Calculated properties

We ran r²SCAN+rVV10 on Sr6Zn3Ga2Sn2Se16 (space group I213) and found that its net magnetization is 0.00 μB/atom.

When TiAg2Al2 (space group Cmmm) is calculated with DFT (r2SCAN), the net magnetization is 0.00 μB/atom.

When Ta7Mo5Os4 (space group P-43m) is calculated with DFT (r2SCAN), the net magnetization is 0.00 μB/atom.

We ran DFT (r2SCAN) on Mg2Be4GaAl3N8 (space group P-3m1) and found that its net magnetization is 0.00 μB/atom.

When ScHf8N11 (space group Cm) is calculated with DFT (r2SCAN), the net magnetization is 0.00 μB/atom.

When Ba2La2Bi3 (space group R-3m) is calculated with r²SCAN+rVV10 (remark: the magnetic order is undecided), the net magnetization is 0.14 μB/atom.

We ran r²SCANh on PbBi4Ge5O18 (space group P1) and found that its net magnetization is 0.00 μB/atom.

We ran vdW-DF3-opt2 on Sr2Pb4(OH)2S5 (space group C2) and found that its net magnetization is 0.00 μB/atom.

When La17GdO24ICl5 (space group P1) is calculated with DFT (r2SCAN) (remark: the magnetic order is undecided), the net magnetization is 0.15 μB/atom.

We ran DFT (r2SCAN) on CsMgBi (space group Cmcm) and found that its net magnetization is 0.00 μB/atom.

We ran DFT (r2SCAN) on Sc13Ge16 (space group Cmcm) and found that its net magnetization is 0.00 μB/atom.

We ran DFT (r2SCAN) on YCuOTe (space group P4/nmm) and found that its net magnetization is 0.00 μB/atom.

We ran DFT (r2SCAN) on Ag2CuGaS4 (space group I-42m) and found that its net magnetization is 0.00 μB/atom.

When Zn8In2O11 (space group Immm) is calculated with DFT (r2SCAN), the net magnetization is 0.00 μB/atom.

When TiNb5C4 (space group C2/m) is calculated with DFT (r2SCAN), the net magnetization is 0.00 μB/atom.

When Ba4Te3 (space group R-3m) is calculated with r²SCAN+rVV10, the net magnetization is 0.00 μB/atom.

When DyCoSn (space group Pnma) is calculated with DFT (r2SCAN) (remark: 4f moments left out), the net magnetization is 0.00 μB/atom.

When LaIn2GaN4 (space group I-42m) is calculated with DFT (r2SCAN), the net magnetization is 0.00 μB/atom.

When HoNi2B2 (space group C2/c) is calculated with DFT (r2SCAN) (remark: 4f moments left out), the net magnetization is 0.00 μB/atom.

When K2BeSnSe4 (space group I-42m) is calculated with r²SCAN+rVV10, the net magnetization is 0.00 μB/atom.

We ran DFT (r2SCAN) on HfPt7Cu (space group P312) and found that its net magnetization is 0.00 μB/atom.

When Sc6InSe2S7 (space group C2/m) is calculated with DFT (r2SCAN), the net magnetization is 0.00 μB/atom.

We ran DFT (r2SCAN) on Sc5Ir3 (space group P4/ncc) and found that its net magnetization is 0.00 μB/atom.

We ran r²SCAN+U+rVV10 on KGdCu2O4 (space group P4/mmm) and found that its net magnetization is 0.00 μB/atom.

We ran DFT (r2SCAN) on Ag14As (space group C2/m) and found that its net magnetization is 0.00 μB/atom.

When NbPt5Si2 (space group P4/mcc) is calculated with r²SCAN+rVV10, the net magnetization is 0.00 μB/atom.

When Lu2SnS4 (space group P4_12_12) is calculated with DFT (r2SCAN), the net magnetization is 0.00 μB/atom.

When KNbO2 (space group P-62m) is calculated with DFT (r2SCAN), the net magnetization is 0.00 μB/atom.

We ran r²SCAN+rVV10 on ReO2(AsO4) (space group P-1) and found that its net magnetization is 0.00 μB/atom.

We ran HSE06+D3 on InNHCl (space group Pmn2_1) and found that its net magnetization is 0.00 μB/atom.

When LiBaCuSiTe4 (space group I-4) is calculated with HSEsol, the net magnetization is 0.00 μB/atom.

We ran DFT (r2SCAN) on CoAlF6 (space group Fm-3m) and found that its net magnetization is 0.00 μB/atom.